DFT results

Calculations on yttrium fluorosulfide (YSF) [P4/nmm] with DFT-HSE06 yield a D_calc of 4.011 g/cm3, an average nearest-neighbor distance of 2.659 Å, a unit-cell edge length a of 4.400 Å, a c-axis lattice parameter of 5.986 Å and an average nearest-neighbor distance at the 4-coordinate S site of 2.666 Å. In the lab, it shows a density of 4.79 g/cm³ (tetragonal PbFCl type, X-ray density) and a = 3.77, c = 6.8 Å (α (PbFCl type), X-ray powder diffraction).
Calculations on NbPt [P2/m] with DFT-r2SCAN yield a D_calc of 14.77 g/cm3, an average nearest-neighbor distance of 2.796 Å, a unit-cell edge length a of 5.006 Å, a unit cell dimension b of 2.796 Å, a c-axis lattice parameter of 7.097 Å and a β angle of the conventional unit cell of 102.0 deg.
With DFT-r2SCAN, we obtain for L12 Ni3Fe [Pm-3m] (ε_biax = +1.2% in the (001) plane) a D_calc of 8.782 g/cm3, an average nearest-neighbor distance of 2.483 Å, a shortest Ni–neighbor distance in the first coordination shell of 2.483 Å, a distance from nickel to the furthest atom in its first coordination sphere of 2.515 Å and an out-of-plane strain ε_⊥ for the (001) orientation of -1.316 %.
Calculations on YScS4 [P-1] with DFT-r2SCAN yield a D_calc of 3.402 g/cm3, an average nearest-neighbor distance of 2.450 Å, a unit-cell edge length a of 4.806 Å, a unit cell dimension b of 7.580 Å, a c-axis lattice parameter of 8.253 Å and a mean separation ⟨d⟩ between yttrium and its 7 closest neighbors of 2.782 Å.
With DFT-r2SCAN, we obtain for Mg2SeS [P-4m2] (1:1 superlattice) a D_calc of 2.725 g/cm3, an average nearest-neighbor distance of 2.488 Å, a unit-cell edge length a of 4.100 Å, a c-axis lattice parameter of 5.787 Å, a mean separation ⟨d⟩ between selenium and its 4 closest neighbors of 2.552 Å and a mean separation ⟨d⟩ between sulfur and its 4 closest neighbors of 2.467 Å.
Calculations on BaSr5Se2Te4 [C2/m] with DFT-r2SCAN yield a D_calc of 4.734 g/cm3, an average nearest-neighbor distance of 3.261 Å, a unit-cell edge length a of 8.111 Å, a unit cell dimension b of 14.08 Å, a c-axis lattice parameter of 8.109 Å and a β angle of the conventional unit cell of 109.6 deg.
Calculations on Ba2OTe [P4/nmm] with DFT-r2SCAN (remark: doubtful: two programs disagree under PBEsol) yield a D_calc of 5.374 g/cm3 and an average nearest-neighbor distance of 2.795 Å.
With DFT-r2SCAN, we obtain for TaNbGa2 [Pm] a D_calc of 10.52 g/cm3, an average nearest-neighbor distance of 2.527 Å, a mean separation ⟨d⟩ between niobium and its 11 closest neighbors of 2.896 Å and a mean separation ⟨d⟩ between tantalum and its 11 closest neighbors of 2.896 Å.